Pt3Cu2In [C2/m], Pt-site Ni (Ni_Pt) (next to 6 Cu, 2 In and 4 Pt), substituted fraction x = 1/18; r2SCAN meta-GGA; density of states within about 0.4 eV of the Fermi level 0.401 states/eV per atom
Cu3Au-type TiPt3, Ti-site Sn (Sn_Ti), doped with 12.5% tin; r2SCAN+D3(BJ); density of states within about 0.4 eV of the Fermi level 0.596 states/eV per atom